{"formula": "Ni2InSb", "sg": "Pmma", "xc": "DFT (PBE)", "remark": "without LO-TO splitting", "ω_max(Γ) [cm^-1]": 246}